Formula  Symmetry  System  Theory  Remark  Surface energy [J/m2]
WP  P-6m2  (11-20) surface, 11.2 Å film  MACE-MPA-0 (machine-learned potential)  -  2.2
trigonal GaAl$_{2}$Sb$_{3}$(11$\bar{2}$0)  P3m1, trigonal  6.5-Å-thick slab  MACE-MPA-0+D3(BJ) (machine-learned potential)  -  0.7
tetragonal TiAl$_{2}$(001)  I4$_{1}$/amd, tetragonal  12.1-Å-thick slab  PET-OMat-S (machine-learned potential)  -  1.5
γ-lithium metaaluminate(001)  -  7.8-Å-thick slab  PBEsol+D3  doubtful: it includes the strain energy of another functional's geometry  2.1